First-principles data

When the (10-11) surface plane of gurimite (Ba3V2O8) is calculated with r²SCAN, the specific surface energy is 0.66 J/m2.
When the (100) surface of La6Ge2SbTe3 [C2/m] is calculated with r2SCAN+rVV10, the specific surface energy is 0.67 J/m2.
We ran r²SCAN on the (111) surface plane of Ta5W3 [P4/mmm] and found that its specific surface energy is 3.06 J/m2.
We ran r2SCAN+rVV10 on the (100) surface of In31HfTe16S32 [P1] and found that its specific surface energy is 0.49 J/m2.
When the (111) surface plane of B2 AuZn is calculated with r²SCAN, the specific surface energy is 0.95 J/m2.
We ran r²SCAN on the (110) surface plane of K2GeAs2 [Ibam] and found that its specific surface energy is 0.26 J/m2.
We ran r²SCAN on the (100) surface plane of Zr7Pt10 [Cmce] and found that its specific surface energy is 2.02 J/m2.
When the (10-17) surface of In2BiTe [R-3m] is calculated with r²SCAN, the specific surface energy is 0.30 J/m2.
We ran r²SCAN on the (211) surface of CsCl-type LaTl [Pm-3m] and found that its specific surface energy is 0.80 J/m2.
We ran r²SCAN on the (100) surface plane of W2Al3Ge [C2] and found that its specific surface energy is 2.05 J/m2.
We ran r2SCAN+rVV10 on the (103) surface plane of AgCuZnSiTe4 [I-4] and found that its specific surface energy is 0.48 J/m2.
When the (011) surface plane of AlSn15O32 [Fmmm] is calculated with PBEsol, the specific surface energy is 1.27 J/m2.